Computed values

When MgHg3S4 (I-42m) is calculated with the study of doping limits (r2SCAN, against HSE06's band edges), the p-type Fermi-level pinning energy above the valence-band maximum is 0.41 eV and the n-type pinning energy below the CBM is -0.52 eV.
We ran HSE06, as a correction to r2SCAN+rVV10 on BaFeF5 (001) (P2_12_12_1, orthorhombic) (remark: about 1.3 eV more on a face of like energy) and found that its ionisation potential at the HSE06 level is 8.03 eV and its EA (HSE06, most stable surface) is 2.95 eV.